Q: What does PBE0 give for Ga₅Al₂P₃Sb₄ (space group #160) (at a pressure of 4.5 GPa)?
A: The volume is 23.6 Å³/atom.